With LDA, we obtain for hexagonal AgF (#194) (remark: doubtful: it relaxed to a cell whose proportions differ from the given one's by over 8%) a density of states within about 0.2 eV of the Fermi energy of 0.293 states/eV per atom and a mean carrier speed at the Fermi energy of 1.488 10⁵ m/s.

With PET-OMat-S (machine-learned potential), we obtain for orthorhombic Mg₂InHf₃Ir₆ (#71) a volume of 16.6 Å^3/atom.

Calculations on cubic MnGa (#198) with PET-OMat-S (machine-learned potential) (remark: without LO-TO splitting) yield a highest Γ-point phonon frequency of 263 cm⁻¹.

Calculations on alpha′-Ag₃In (#221) (+3.38% shear strain between [001] and [110]) with HSE06 yield a density of states within about 0.2 eV of the Fermi energy of 0.244 states/eV per atom, a mean carrier speed at the Fermi energy of 14.15 10⁵ m/s and a σ_shear of 1.720 GPa.